| Compound | Symmetry | Case | Theory | Remark | Result |
|---|---|---|---|---|---|
| SrPd₂Sb | Pnma, No. 62 | (001) surface plane, 9.5-Å-thick slab | HSE06 hybrid DFT | - | density of states N(E) averaged over approximately EF ± 0.2 eV 0.352 states/eV per atom |
| Ta₂W₂MoS₁₀ | Cm, No. 8 | freestanding sheet, 1L | PET-OMAD-S (machine-learned potential) | doubtful: it includes the strain energy of another functional's geometry | ΔEf -1.00 eV/atom |
| La₂InBi₅ | Cmmm, No. 65 | - | r2SCAN meta-GGA | - | density of states N(E) averaged over approximately EF ± 0.4 eV 0.577 states/eV per atom |
| Mg2SiTe4 | I-42m | Ga substituting for Si, 1 in 8 | r2SCAN+D3(BJ)-ATM | - | calculated widest band gap in the vicinity of the Fermi level 1.835 eV; calculated E_LUMO − E_HOMO 0.000 eV |
| BaCaCdPAs | Cmc2₁, No. 36 | (010) surface plane, 8.6-Å-thick slab | GGA-PBEsol | - | conduction band minimum below the vacuum level 1.79 eV |
| WSn₃S₄Se₄ | R3m, No. 160 | Cl_S (next to 3 Sn), 1 out of 8 | GGA-PBEsol | doubtful: the average over energy may be far from the value at the Fermi level itself, and can even change the other way | density of states N(E) averaged over approximately EF ± 0.4 eV 0.380 states/eV per atom |
| platinum silicide | I4/mcm, No. 140 | (100) surface plane, 8.2-Å-thick slab | MS-PBEl | - | density of states N(E) averaged over approximately EF ± 0.2 eV 0.385 states/eV per atom |
| Ru3Pd4 | C2/m | - | PET-MAD-S 1.6 (machine-learned potential) | - | bulk modulus 204 GPa |